First-principles data

Te₂GeO₆(010) (space group P2₁/c, no. 14), 13.8 Å thick layer by hybrid DFT (HSE06) => E_vac − E_VBM 7.67 eV
InAlP₂ (space group P4̄m2, no. 115) by PBEsol+D3 => theoretical widest band gap in the vicinity of the Fermi level 1.480 eV, theoretical energy separation between the highest filled and lowest empty states 1.480 eV [observed: Al0.5In0.5P (alloy, F-43m): smallest direct gap 2.61 eV (film, 6e+17 carriers per cm³, p-type cladding layer in laser structure, photoreflectance)]
NaAlSi (space group P4/nmm, no. 129) by DFT (LDA) (remark: doubtful: the average over energy may be far from the value at the Fermi level itself, and can even change the other way) => density of states N(E) averaged over approximately EF ± 0.4 eV 0.152 states/eV per atom
InBP2 (space group P3m1), (11-20) surface, 3.6 Å film by DFT (r2SCAN) => E_vac − E_VBM 5.43 eV
CoNiSi(001) (space group Pnma, no. 62), 10.5 Å thick layer by SevenNet-l3i5 (machine-learned potential) => E_surf 2.20 J/m^2
TaSnS₄ (space group P2/m, no. 10), ultrathin sheet, 1-layer by PBE+D3(BJ) => mean nearest-neighbor separation 2.494 Å, z_max − z_min of the atomic positions 2.904 Å, a 3.506 Å, cell length b 6.464 Å
CaCl2, (001) film, about 10 Å thick, with Ba for the outermost Ca by DFT (PBEsol) => mean nearest-neighbor separation 2.732 Å, z_max − z_min of the atomic positions 8.592 Å, minimum distance d_min from a substitution site to any atom in the rest of the slab 2.887 Å
L12 Ni₃Mn(111) (space group Pm3̄m, no. 221), 4.0 Å thick layer by DFT (PBEsol) => work function φ 4.85 eV
Zr₅Al₂C₃ (space group C2/m, no. 12), Hf dopant on a Zr site (HfZr) (site 3 of 3), 1 out of 15 by DFT (r2SCAN) => ΔE_sub -0.03 eV
PtSeTe (space group P3m1, no. 156), Br dopant on a Se site (BrSe), 1 out of 9 by r2SCAN+rVV10 => density of states N(E) averaged over approximately EF ± 0.4 eV 0.310 states/eV per atom
MgCd₃O₄(010) (space group Amm2, no. 38), 8.7 Å thick layer by r2SCAN+D3(BJ) (remark: doubtful: the cells may differ in a second way, such as a distortion that only some of them made, so their differences needn't come from the stated change) => E_vac − E_VBM 5.40 eV
Hf₂ZrWC₄(010) (space group C2/m, no. 12), 8.0 Å thick layer by DFT (PBEsol) => mean nearest-neighbor separation 2.143 Å, geometric slab thickness excluding atomic radii 6.520 Å, smallest interatomic separation 2.022 Å